Calculated properties

At the DFT (r2SCAN) level, Li2Ca7TlN2 (space group Cmmm) shows a formation energy of -0.56 eV per atom. At the DFT (r2SCAN) level, LaAg2Al10 (space group Fmmm) shows a formation energy of -0.14 eV per atom. At the DFT (r2SCAN) level, EuPdCd (space group Pnma, #62) shows a formation energy of -0.65 eV per atom. According to DFT (r2SCAN), ZrNi₂Sn₂ (space group P4/nmm, #129) has a formation energy of -0.25 eV per atom. At the r2SCAN+rVV10 level, K₂AgMgBr₅ (space group Cmc2₁, #36) shows a formation energy of -1.53 eV per atom. According to DFT (r2SCAN), Ba₂Ag₃Sn (space group Fmmm, #69) has a formation energy of -0.39 eV per atom. According to r2SCAN+rVV10, Ag₂CuBr₃ (space group P3m1, #156) has a formation energy of -0.33 eV per atom. According to DFT (r2SCAN), YScGe₂ (space group Amm2, #38) has a formation energy of -0.91 eV per atom. According to DFT (r2SCAN), Y₄RuAl (space group C2/c, #15) has a formation energy of -0.31 eV per atom. At the r2SCAN+rVV10 level, whewellite (CaC₂O₄·H₂O) shows a formation energy of -1.74 eV per atom. At the DFT (r2SCAN) level, TiPd₆Au (space group P4/mmm, #123) shows a formation energy of -0.39 eV per atom. At the DFT (r2SCAN) level, K₂Mg(CO₃)₂ (space group R-3m, #166) shows a formation energy of -2.06 eV per atom. At the DFT (r2SCAN) level, Gd₆C₂O₃N (space group C2/m, #12) shows a formation energy of -2.06 eV per atom. According to r2SCAN+rVV10, BaPb₃Te₄ (space group Cmmm, #65) has a formation energy of -0.87 eV per atom. At the DFT (r2SCAN) level, Ca₃Ru₂Zn₉ (space group Immm, #71) shows a formation energy of -0.23 eV per atom. According to r2SCAN+U, Ca₁₅NiIr₄O₂₄ (space group C2, #5) has a formation energy of -2.57 eV per atom. According to DFT (r2SCAN), U₃Rh₃Sb₄ (space group I-43d, #220) has a formation energy of -0.73 eV per atom. According to DFT (r2SCAN), La₁₀Ge₃Sb₃ (space group P-62m, #189) has a formation energy of -0.98 eV per atom. At the DFT (r2SCAN) level, Pd₉CuGa₂ (space group P4/mmm, #123) shows a formation energy of -0.31 eV per atom. According to DFT (r2SCAN), La₇Ag (space group Fm-3m, #225) has a formation energy of 0.01 eV per atom. At the r2SCAN+U+rVV10 level, TlMnAsI₆ (space group P312, #149) shows a formation energy of -0.49 eV per atom. According to DFT (r2SCAN), V₅Mo₂Rh (space group I4/mmm, #139) has a formation energy of -0.24 eV per atom. At the r2SCAN+rVV10 level, Pb₃CdSe₄ (space group R-3m, #166) shows a formation energy of -0.66 eV per atom. At the DFT (r2SCAN) level, Pa₂ClF₈ (space group C2/m, #12) shows a formation energy of -3.81 eV per atom.